Computed values

| compound | symmetry | functional | result |
|---|---|---|---|
| La3RhAg2In3 | P-62m | r2SCAN | interband ε2 (0.5 eV) 62; interband ε2 (0.75 eV) 46; interband ε2 (1 eV) 28; interband ε2 (1.25 eV) 19; interband ε2 (1.5 eV) 21; interband ε2 (2 eV) 19 |
| Co₂Fe₃Sb(PO₄)₆ | P1 | r²SCAN+U | electrons per atom (filled shells, Co 3d) 7.1; band centre from the valence band top (filled shells, Co 3d) -2.57 eV; electrons per atom (filled shells, Fe 3d) 5.6; band centre from the valence band top (filled shells, Fe 3d) -5.68 eV; electrons per atom (filled shells, Sb 5s) 0.7; band centre from the valence band top (filled shells, Sb 5s) -10.53 eV |